DFT results

crystal	symmetry	functional	remark	result
Cs2Li2ThO4	C2/m	PBEsol	-	formation energy -2.3 eV/atom
Ba4AlGaTe8	Pm	LDA	doubtful: it includes the strain energy of another functional's geometry	energy of mixing from Ba2AlTe4 and Ba2GaTe4 in the P21/m structure -0.010 meV/atom